DFT results

SrAu2ZnGa intermetallic (I-4m2, no. 119), Cd on the Ga site (CdGa), 1 in 5 by AM05 (remark: doubtful: it includes the strain energy of another functional's geometry) => substitution energy 0.4 eV
Y2SnTe4 (yttrium tin telluride) (C2/m, no. 12) by PET-MAD-S 1.6 (machine-learned potential) => lowest optical phonon at the zone centre (negative if imaginary) 43.75 cm⁻¹
AlGa3Te10 (Cm) by TM (remark: doubtful: it includes the strain energy of another functional's geometry) => energy of mixing from Ga2Te5 and Al2Te5 in the Cmc21 structure 0.831 meV/atom
IrGe (iridium germanide) (Pnma, no. 62), (100)-oriented surface, 11.1 Å film by PET-OMat-S (machine-learned potential) => surface energy 1.9 J/m²
CsPbIBr2 (Cmc21) by LDA => volume 37 Å³ per atom
Y3PdIn5 (P31m), neutral Y-on-In antisite (9-fold site), 27-atom cell, from the pure elements by r²SCAN => defect formation energy 2.8 eV
MgRhCo2C (magnesium rhodium cobalt carbide) (P4/mmm, no. 123), neutral vacant Rh site (VRh), 30-atom cell by r²SCAN => density of states within about 0.4 eV of the Fermi level 0.544 states/eV per atom, spin polarisation near the Fermi level -24.65 %, net spin moment of the cell 12.69 μB, largest spin moment on one atom 1.418 μB
HfNbTi3C5 (hafnium niobium titanium carbide) (I4mm, no. 107), (110)-oriented surface, 6.6 Å film by HSE (remark: doubtful: it includes the strain energy of another functional's geometry) => surface energy 1.7 J/m²
MgHf2C (R-3m) by GGA-PBEsol => elastic Debye temperature 272.1 K
PdAu3In2 intermetallic (C2/m, no. 12), (100)-oriented surface, 11.9 Å film by GGA-PBEsol => calculated band gap 0.0 eV
GeSi4C (Imm2, no. 44), neutral antisite C on the Si sublattice (CSi) (next to 1 Ge and 3 Si), 30-atom cell, from the pure elements by MACE-MPA-0 (machine-learned potential) => defect formation energy 0.8 eV
wurtzite BP (P63mc), (10-10) surface, 16.5 Å film by r²SCAN => mean distance to the nearest neighbour 1.929 Å, distance between the film's outermost nuclei 14.75 Å, shortest distance between two atoms 1.823 Å
CsNaZnS2 (cesium sodium zinc sulfide), (001) film, about 8 Å thick (on the ordered crystal's own axes), with Se for the outermost S by GGA-PBEsol => electron affinity 2.5 eV
Na4GaI5 (sodium gallium iodide) (C2/m, no. 12) by PET-MAD-S 1.6 (machine-learned potential) => volume 34 Å³ per atom
VGa3 intermetallic (I4/mmm, no. 139) by LDA => density of states within about 0.4 eV of the Fermi level 0.364 states/eV per atom
ScRbGeBr6 (P312, no. 149) by PET-MAD-S 1.6+D3(BJ) (machine-learned potential) => volume 36 Å³ per atom
SrCa2Al intermetallic (P4mm, no. 99), (110)-oriented surface, 8.2 Å film by GGA-PBEsol => work function 3.0 eV
Ti2WNb2C5 (titanium tungsten niobium carbide) (R3m, no. 160), neutral vacant Ti site (VTi) (site 2 of 2), 40-atom cell by GGA-PBEsol => density of states within about 0.4 eV of the Fermi level 0.324 states/eV per atom
ordered Sr0.5Ca0.5Te2 (P4/nbm, no. 125) by PET-MAD-S 1.6 (machine-learned potential) => volume 33 Å³ per atom
AgBaSbSe3 (110) (P21/m, no. 11), 11.3 Å film by GGA-PBEsol => electron affinity 3.2 eV
C15 Co2Nb (Fd-3m, no. 227), Bi on the Co site (BiCo), 1 in 16 by LDA => density of states within about 0.4 eV of the Fermi level 1.471 states/eV per atom
Cu2GeS2Te (100) (Imm2, no. 44), 3.9 Å film by HSE => calculated band gap 1.4 eV
IrSbS (100) (Pca21, no. 29), 9.0 Å film by HISS => electron affinity 4.5 eV
ordered Mg0.125Zn0.875S0.875Te0.125 (P1, no. 1), neutral vacant S site (VS) (site 5 of 7), 32-atom cell by HSE => mean outward shift of the defect site's first shell of neighbours -0.012 Å, largest shift of a host atom 0.632 Å